| crystal | case | functional | remark | 2D elastic constant C11 of one layer [N/m] | 2D elastic constant C12 of one layer [N/m] |
|---|---|---|---|---|---|
| bilayer of α-In2Se3-type In2S3 (fourfold side up) on α-In2Se3-type In2S3 (fourfold side down) sliding from AbBcA BaCcB to AbBcA CbAaC stacking | sites labeled bottom to top, uppercase for anions and lowercase for cations | optB86b-vdW | not checked against measurements | 78.9 | 28.6 |
| bilayer PtSe₂ in antiparallel alignment as it slides from the AbC AcB to the AbC BaC configuration | out-of-plane pressure of 8 GPa, stacking labeled bottom to top, anions in uppercase | LDA | not checked against measurements | 75.3 | 20.8 |
| parallel two-layer InSe with the top layer sliding from BccB to CaaC over an AbbA bottom layer | sites labeled bottom to top, uppercase for anions and lowercase for cations | LDA | not checked against measurements | 57.5 | 16.5 |
| bilayer HfS₂ in antiparallel alignment as it slides from the AbC AcB to the AbC BaC configuration | out-of-plane pressure of 2 GPa, stacking labeled bottom to top, anions in uppercase | r2SCAN+rVV10 | not checked against measurements | 90.8 | 16.0 |